Q: What does DFT-PBEsol give for Ru diffusion along the Σ3 (112)[1-10] symmetric tilt grain boundary in bcc Mo (remark: the same calculation in r2SCAN missed its lab check)?
A: The energy of substitutional Ru relative to the lowest-energy Ru configuration there is 0.00 eV and the excess energy of the Ru_Mo–V_Mo defect complex over the most favorable Ru state there is 2.48 eV.